{"compound": "monoclinic GeSi13", "space_group": "Cm", "system": "[010] axis strained uniaxially by +1.6%", "method": "LAK", "average electron effective mass [m_e]": 0.29}
{"compound": "orthorhombic Ba2SiS4 (barium thiosilicate)", "space_group": "Ama2", "system": "at the lattice parameters of Sr2SiS4", "method": "TM", "average electron effective mass [m_e]": 0.91}
{"compound": "15R-zinc sulfide", "space_group": "R3m", "system": "uniaxial ε_[0001] = +1.5%, ε⊥ = 0", "method": "DFT-PBEsol", "average electron effective mass [m_e]": 0.17, "lab value": "unstrained ZnS (hexagonal (C6v)): electron mass = 0.28 m_e (single crystal)"}
{"compound": "Cu2InAlS2Se2", "space_group": "P1", "system": "at 1.5 GPa", "method": "DFT-PBEsol", "average electron effective mass [m_e]": 0.11}
{"compound": "LiLuS2", "space_group": "R-3m", "system": "-4.5% biaxial strain in the (0001) plane", "method": "DFT-PBEsol", "average electron effective mass [m_e]": 0.37}
{"compound": "trigonal Hf4SnS9Se", "space_group": "P3m1", "system": "under 8 GPa", "method": "r2SCAN+D3(BJ)", "average electron effective mass [m_e]": 0.49}
{"compound": "cubic Be3PbS4", "space_group": "P-43m", "method": "MS-PBEl", "average electron effective mass [m_e]": 0.66}
{"compound": "BeHgZn3Se5", "space_group": "Imm2", "method": "DFT-PBEsol", "average electron effective mass [m_e]": 0.09}